{"compound": "YCuO2", "space_group": "P2/c, No. 13", "method": "r2SCAN", "shear modulus G [GPa]": 47, "Young's modulus [GPa]": 125}
{"compound": "Cs2Rb2Ag2In5GaTe12", "space_group": "C2/c, No. 15", "method": "r2SCAN", "shear modulus G [GPa]": 8, "Young's modulus [GPa]": 21}
{"compound": "PrNi2AlSi2", "space_group": "Cmmm, No. 65", "method": "r2SCAN", "shear modulus G [GPa]": 80.5, "Young's modulus [GPa]": 202}
{"compound": "Ca2Y3Te4F2", "space_group": "P-3m1, No. 164", "method": "r²SCAN+rVV10", "shear modulus G [GPa]": 28, "Young's modulus [GPa]": 72}
{"compound": "LiLa3Y3Al3Se14", "space_group": "P3, No. 143", "method": "r²SCAN+rVV10", "shear modulus G [GPa]": 28, "Young's modulus [GPa]": 72}
{"compound": "CoOs2As4P2", "space_group": "P-1, No. 2", "method": "r2SCAN", "shear modulus G [GPa]": 134, "Young's modulus [GPa]": 320}
{"compound": "In4GeS8", "space_group": "F-43m, No. 216", "method": "r²SCAN+rVV10", "shear modulus G [GPa]": 17, "Young's modulus [GPa]": 45}
{"compound": "Cs2Cd5Sb4", "space_group": "Cmcm", "method": "r²SCAN+rVV10", "shear modulus G [GPa]": 18, "Young's modulus [GPa]": 45}
{"compound": "Na5B6C6", "space_group": "P-31m, No. 162", "method": "r2SCAN", "shear modulus G [GPa]": 85, "Young's modulus [GPa]": 209}
{"compound": "PbSn3Te4", "space_group": "Pm-3m, No. 221", "method": "r²SCAN+rVV10", "shear modulus G [GPa]": 29, "Young's modulus [GPa]": 72}
{"compound": "La3Al2I4", "space_group": "P-3m1, No. 164", "method": "r2SCAN", "shear modulus G [GPa]": 11, "Young's modulus [GPa]": 26}
{"compound": "Rb2Mo3O9(TeO3)", "space_group": "R3, No. 146", "method": "r2SCAN", "shear modulus G [GPa]": 14, "Young's modulus [GPa]": 36}
{"compound": "Ba6Pt2TlBi", "space_group": "Amm2, No. 38", "method": "r²SCAN+rVV10", "shear modulus G [GPa]": 11, "Young's modulus [GPa]": 28}
{"compound": "Cs2Au5In8", "space_group": "R-3m, No. 166", "method": "r2SCAN", "shear modulus G [GPa]": 15, "Young's modulus [GPa]": 39}
{"compound": "BeWO4", "space_group": "P-43m, No. 215", "method": "r²SCAN+U", "shear modulus G [GPa]": 76, "Young's modulus [GPa]": 198}
{"compound": "LiVAu6", "space_group": "Fm-3m, No. 225", "method": "r2SCAN", "shear modulus G [GPa]": 27, "Young's modulus [GPa]": 76}